Computed values

rev-vdW-DF2 on r2SCAN+rVV10 geometries gives the reaction Si-Si + H2O → Si-OH + H-Si of one molecule with one Si-Si bond in Si44O66 model of amorphous SiOₓ with x = 1.5 (at one 2.42 Å bond picked for a low transition state and for a low product, with the attacked Si bonded to 2 O and 2 Si, and the leaving Si to 2 O and 2 Si at angles of 102°, 111° and 117° to the bond) (remark: not checked against measurements; the glass is a bond-switching model) a reactant complex energy with respect to the isolated molecule and the empty glass of -0.25 eV. DFT (r2SCAN) gives W solute at the Σ13 (431)/[-111] symmetrical tilt grain boundary of bcc Mo (Mo substitutional site, 1.7 Å off the boundary plane, 1 solute/1.01 nm²) (remark: this method missed its lab check) a solute binding energy relative to a substitutional site in bulk Mo, negative if bound of 0.14 eV. DFT (r2SCAN) predicts that an O atom (bonded to 1 In and 2 Ga; 1.71 Å from the defect) at interstitial H (charge +1; as a hydroxyl; nearest metals Zn at 2.4 Å, Zn at 2.4 Å, In at 2.5 Å, Ga at 2.6 Å and Ga at 2.9 Å) in amorphous InGaZnO4 cooled from the melt at 3 K/ps (remark: not checked against measurements; a learned potential made the glass; includes a lasting rearrangement of the glass; without the cell's charged background, about 0.2 eV higher per unit of positive charge; with the core hole its sign may differ) has an O 1s XPS binding energy shift (initial-state approximation) referenced to the mean of all O sites in the defect-free film of -0.08 eV and an initial-state O 1s core-level binding energy shift relative to the same atom in the defect-free structure of 0.33 eV. r2SCAN+rVV10 gives the aminated m-HfO2(001) surface with 3.8 bridging NH2 and 3.8 bridging OH groups per nm², following uptake of 0.9 HF molecules per nm² (A = 1.05 nm² per surface cell) (remark: a rebuilt layer, which a real surface needn't reach; the starting surface has a lower form) a mean Bader charge before modification of surface Hf bonded to 1 F of the added atoms of 2.68 e, a ⟨q_Bader⟩ after modification, surface Hf coordinated by 1 added F of 2.73 e, a mean length of the intact back bonds to N, O before the modification (surface Hf bonded to 1 F of the added atoms) of 2.130 Å and a mean length of the intact back bonds to N, O after the modification (surface Hf bonded to 1 F of the added atoms) of 2.171 Å. r2SCAN on r2SCAN+rVV10 geometries gives an isolated slab with 6 metal-atom layers built from bulk antipolar Pbca ZrO2 in the (010) orientation (indexed with a = 10.1 Å, b = 5.3 Å, c = 5.1 Å, coverage of 2 H2O per 51 Å² on each surface) (remark: not checked against measurements) an energy with respect to the bulk monoclinic (P21/c) phase and isolated H2O at 0 K of 147.3 meV per cation and an energy of the uncleaved crystal above the bulk monoclinic phase (space group P21/c) of 39.8 meV per cation. r2SCAN+rVV10 predicts that the band of the antisymmetric C-H stretch of CH3 bonded to O (4 modes per cell) at the reacting site after the step O-H* + Si(nPr)(OMe)3 → O-Si(nPr)(OMe)2* + MeOH on amorphous SiO2 with 4.1 OH per nm² (1.5 nm² cell) (remark: one small patch, and a learned potential made the glass; the product may have lower forms) has an average length of the bonds undergoing the stretching vibration of 1.092 Å and a bond-parallel Cartesian force constant k∥ between the two bonded atoms of 30.4 eV/Å². ωB97X-D3(BJ) gives gaseous AlH3(SMe2) (name: (dimethyl sulfide)trihydridoaluminium) a zero-point energy correction of 2.683 eV. optB88-vdW//rev-vdW-DF2 predicts that TaNBr* dissociation into TaBr* and N* on the N-terminated ε-TaN(10-11) surface (remark: this method puts whole depositions too far uphill) has a reaction energy with each species adsorbed separately of 0.90 eV.